- RuTiCa$_2$O$_6$ in Fm$\bar{3}$m, No. 225: SevenNet-0 (machine-learned potential) cell volume per atom 11.9 Å³ per atom
- Ti$_2$BiLaO$_6$ in P4/mmm, No. 123: PET-OMat-S (machine-learned potential) (remark: without LO-TO splitting) highest phonon wavenumber at q = 0 (without LO–TO splitting) 599 1/cm
- PbFe$_2$SrO$_6$ in P4/mmm, No. 123, at 2 GPa: DFT-LDA electronic density of states near the Fermi level (within about 0.2 eV) 0.336 states/eV per atom, spin polarization near the Fermi level -8.72 %, largest atomic spin magnetic moment 2.478 μB
- SnZnN$_2$ in Ima2, No. 46: r2SCAN meta-GGA cell volume per atom 16.9 Å³ per atom